DFT (PBEsol) run on IrW (Cmmm), [001], [100] shear strain component = +4.5% finished: computed energy band gap = 0.00 eV
B1WC run on SO2 (Aea2), +2% uniaxial strain along [010] finished: computed energy band gap = 4.45 eV
HSE06 hybrid DFT run on Ca2Sr2NaB3N6 (Fmmm) finished: computed energy band gap = 3.16 eV
r2SCAN meta-GGA run on AuSb3O6 (P2/m), in the AuBi3O6 lattice finished: computed energy band gap = 0.38 eV
mBEEF run on Al3Ga3ScN7 (Cm), -4.5% [010] uniaxial strain finished: computed energy band gap = 3.03 eV
HSE06 hybrid DFT run on VGe2 (Pnma) finished: computed energy band gap = 0.00 eV
QSGW run on PtSnO4 (P2/m) finished: computed energy band gap = 2.18 eV
r2SCAN+D3(BJ) run on La2AsN (P4/mmm), -1.2% [110] uniaxial strain finished: computed energy band gap = 0.00 eV
GW (G0W0 from r2SCAN) run on GaSc3La2N6 (Pm) finished: computed energy band gap = 0.68 eV
HSE06+D3 run on ZrP2O6H2 (P-3m1), under biaxial strain of +1.6% in the (0001) plane finished: computed energy band gap = 5.91 eV
vdW-DF2 run on AuI (Cmcm) finished: computed energy band gap = 1.76 eV
PBEsol0 run on YSc5N6 (P4/mmm) finished: computed energy band gap = 1.54 eV